| crystal | symmetry | case | functional | remark | surface energy [J/m2] |
|---|---|---|---|---|---|
| monoclinic Mn2IrPt (001) | C2/m | 4.3 Å thick layer | PBE | not the ground state; doubtful: it includes the strain energy of another functional's geometry | 1.45 |
| orthorhombic TiVO4 (100) | Pmn2_1 | 5.6 Å thick layer | PET-OMat-S (machine-learned potential) | - | 0.30 |
| rutile SnO2 | P42/mnm | (001) surface, 6.4 Å film | PBEsol | - | 1.85 |
| zinc-blende BP | F-43m | (110) surface, 8.0 Å film | WC | doubtful: it includes the strain energy of another functional's geometry | 2.23 |